compound & case & method & remark & log10 uptake rate ratio (H-terminated Si/SiO2) at 400 °C & log10 uptake rate ratio (H-terminated Si/SiO2) at 500 °C & log10 uptake rate ratio (H-terminated Si/SiO2) at 600 °C \\
\hline
(100)-oriented Si substrate (2×1, every dimer atom bonded to one H) relative to an amorphous SiO2 substrate (4.1 OH/nm²) & initial uptake of SiH4 with no inhibitor, precursor at 10 Pa & transition-state theory on ωB97M-V//r²SCAN+rVV10 (no better than guessing on published processes) & r2SCAN+rVV10 missed its lab check on sticking probabilities; first steps on ideal surfaces, not a film's selectivity; one patch of a glass that a learned potential made; the slab has a lower form; this approach missed its lab check on selectivity & -5.0 & -4.1 & -3.4 \\